Calculated properties

At the optB88-vdW//r2SCAN+rVV10 level, the reaction Mo(CO)6 → Mo(CO)5* + CO at a full inhibitor layer of pivalic acid (bound by tBuCOOH + OH* → C5H9O2* + H2O; 2.8 per nm²), less one molecule per cell, on amorphous SiO2 with 4.1 OH/nm² (simulation cell cross-section 1.45 nm²) (remark: not checked against measurements; one patch of a glass that a learned potential made; the slab has a lower form) shows a ΔE‡ relative to the separated reactants of 0.48 eV, an ETS − EIS, with the adsorbed state as initial state (IS) of 1.39 eV, a ΔETS = ETS(with inhibitor) − ETS(without inhibitor), best site on each surface of 0.33 eV, an E(adsorbed products) − E(separated reactants) of 0.07 eV and a ΔE, separated reactants → separated products of 0.42 eV.